DFT results

rhombohedral Al2Cu3Ge (space group #166); DFT (LDA); DOS near EF (about ±0.2 eV): 0.360 states/eV per atom
ZnSiN2 (space group R3m); MS1; hole effective mass (harmonic mean over directions): 0.616 m_e
Na2LiInBr2Cl4 (space group P1); r2SCAN0; theoretical direct gap Eg,dir: 5.743 eV
orthorhombic LuScTe2BrCl (space group #25), -1.5% isotropic strain within the (001) plane; r2SCAN+D3(BJ); min. optical phonon freq. at Γ (imag. as negative): 49.12 cm⁻¹
monoclinic CuBOSe (space group #9); DFT-PBEsol (remark: doubtful); static dielectric constant: 16.1
rhombohedral VS2 (vanadium disulfide) (space group #160), -3.6% strain applied along the [1-100] axis; PBEsol+SOC; theoretical bandgap energy: 0.00 eV
2H-silicon carbide, +1.2% shear deformation between [11-20] and [1-100]; Tersoff (force field); ΔE vs. the undeformed cell: 0.969 meV per atom; shearing stress (τ): 2.567 GPa
Na2MoO2Se2 (space group C2/c); SevenNet-l3i5 (machine-learned potential) (remark: doubtful: it relaxed to a cell whose proportions differ from the given one's by over 8%; without LO-TO splitting); highest Γ-point phonon frequency: 932 cm⁻¹